DFT results

formula & space group & method & remark & net magnetization [μ_B/atom] & experiment \\
\hline
LiScTiO$_{4}$ (lithium scandium titanium oxide) & Ima2, orthorhombic & r2SCAN & - & 0.00 & - \\
Yb$_{2}$SnS$_{4}$ (ytterbium tin sulfide) & Cmmm, orthorhombic & r2SCAN & the magnetic order is undecided & 0.09 & - \\
Heusler SnCuRh$_{2}$ & - & PBE & - & 0.00 & - \\
intermetallic TaZnAl & Cmcm, orthorhombic & r2SCAN & - & 0.00 & - \\
intermetallic OsGa$_{2}$ & Fddd, orthorhombic & r2SCAN & - & 0.00 & - \\
LiNiBeSi (lithium nickel beryllium silicide) & I4/mmm, tetragonal & r2SCAN & - & 0.00 & - \\
Fe$_{3}$CrO$_{6}$ (iron chromium oxide) & R$\bar{3}$, rhombohedral & HSE06 & - & 0.20 & - \\
La$_{2}$PtI$_{2}$ (lanthanum platinum iodide) & P$\bar{3}$m1, trigonal & vdW-DF-cx & - & 0.00 & - \\
LuAP & R$\bar{3}$c, rhombohedral & HSE06 & - & 0.00 & - \\
Mn2Be3Si & P63/mmc & r2SCAN & - & 0.71 & - \\
zinc telluride & Cmcm, orthorhombic & r²SCAN+rVV10 & - & 0.00 & - \\
Ti$_{5}$Al$_{3}$N (titanium aluminum nitride) & P6$_{3}$/mcm, hexagonal & r2SCAN & - & 0.00 & - \\
TiI2F2 & I4/mmm & r²SCAN+rVV10 & - & 0.00 & - \\
antiperovskite Ni$_{3}$FeN & - & r2SCAN & - & 0.86 & (Fe0.25Ni0.75)4N (alloy, γ' perovskite-type, Pm-3m): saturation moment per atom 0.678 μB (powder, 80 K, vibrating sample magnetometer) \\
CdPb$_{2}$O$_{2}$Cl$_{2}$ & C2/m, monoclinic & r²SCAN+rVV10 & - & 0.00 & - \\
IrSiTe3 & R-3 & vdW-DF3-opt2 & - & 0.00 & - \\